Simulation summary

Compound	Symmetry	Method	Formation energy per atom [eV/atom]
TiHfCN	R3m	SevenNet-l3i5 (machine-learned potential)	-1.39